First-principles data

Fe6InSi (space group R-3m) by r2SCAN+rVV10 (remark: doubtful: it includes the strain energy of another functional's geometry) → formation energy from the elements -0.01 eV atom⁻¹
Rh3PtCu4 (space group P2/m), under an applied pressure of 12 GPa by r²SCAN → mean density of states in a window of roughly ±0.2 eV centred on E_F 0.774 states/eV per atom
Sc6TeO12 (space group R-3) by GW (G₀W₀@PBE) → strong-absorption edge at α = 10 × 10⁴ cm⁻¹ 6.668 eV, spectral reflectance at 589 nm 10.89 %, 589 nm refractive index 1.985, extinction coefficient k at 589 nm 0.000, 193 nm refractive index 2.518, extinction coefficient k at 193 nm 0.126
NbNi2 (space group P63/mmc) by r²SCAN → a 4.761 angstrom, unit-cell parameter c 7.748 angstrom, theoretical density 9.184 g/cm^3, nearest-neighbor distance averaged over all atoms 2.484 angstrom, shortest Ni–neighbor distance in the first coordination shell 2.355 angstrom, distance from nickel to the furthest atom in its first coordination sphere 2.406 angstrom
Pb2SbTaO6 (space group R-3), at 6 GPa by PBEsol → cell volume per atom 13.8 A^3/atom
LaHfP2 (space group R-3m) by r²SCAN → formation energy from the elements -1.61 eV atom⁻¹
delafossite CuInO2 (space group R-3m), +3% shear strain between [1-100] and [11-20] by HLE16 → electron effective mass 0.41 mₑ
LuAgS2 (space group I41md), at 3 GPa by HSE06 → volumetric strain -4.123 %
Co2Ni2Cu3 (space group Imm2), -0.5% [001] uniaxial strain by PBEsol → cell volume per atom 10.8 A^3/atom
ZrMnPt2 (space group Pmmm), ε_biax = -0.5% in the (001) plane by PET-OMat-S (machine-learned potential) (remark: not the ground state) → strain energy E_s 0.429 meV atom⁻¹, ⟨σ_∥⟩ (tension positive) -0.869 GPa
Hf3InC (space group Cmcm) by r2SCAN-L (remark: doubtful: it includes the strain energy of another functional's geometry) → formation energy from the elements -0.60 eV atom⁻¹
CaIrAlSn (space group Cmc21), under an applied pressure of 2 GPa by HISS → mean density of states in a window of roughly ±0.2 eV centred on E_F 0.365 states/eV per atom
Ti4AlSnC2 (space group P-6m2) by rVV10 → formation energy from the elements -0.69 eV atom⁻¹
Ni5AgCu4Sn2 (space group Cm) by HSE06 → mean density of states in a window of roughly ±0.4 eV centred on E_F 0.341 states/eV per atom
Sn4PbHgSe6 (space group C2/m) by MS-B86bl → cell volume per atom 27.2 A^3/atom
Cs2MoI3Br3 (space group P-3m1) by HSEsol → magnetization M 0.22 Bohr magnetons per atom
DyInSe2 (space group R-3m) by MACE-MPA-0 (machine-learned potential) → cell volume per atom 29.3 A^3/atom
Ag, ε_biax = +1.5% in the (111) plane by PBEsol (remark: doubtful: the k-mesh, or the interpolation on it, may be too coarse) → strain energy E_s 4.127 meV atom⁻¹, ⟨σ_∥⟩ (tension positive) 2.729 GPa
Pb7S5Se2 (space group C2/m), ε_biax = +1.5% in the (001) plane by PET-MAD-S 1.6 (machine-learned potential) → cell volume per atom 28.0 A^3/atom
PbMgS2 (space group I-42d) by r2SCANh → calculated smallest direct gap 2.614 eV
Sr2Ag2MgO2Se2 (space group I4/mmm) by r²SCAN → formation energy from the elements -1.87 eV atom⁻¹
NiAuSn8 (space group C222), -3% biaxial strain in the (001) plane by r²SCAN → distance from tin to the furthest atom in its first coordination sphere 3.307 angstrom, lattice strain perpendicular to the (001) planes 1.698 %
Sr3SnTe4 (space group Pmm2), -1% [001] uniaxial strain by PBEsol → cell volume per atom 35.0 A^3/atom
Pd5Bi (space group Cmme), +0.75% [100] uniaxial strain by r²SCAN → calculated band gap 0.00 eV